According to DFT (PBEsol), In2NSb (P3m1) has a mean atomic volume of 22.6 Å³/atom. According to PET-OMAD-S (machine-learned potential), Zr2CN (Fd-3m) has a mean atomic volume of 12.2 Å³/atom.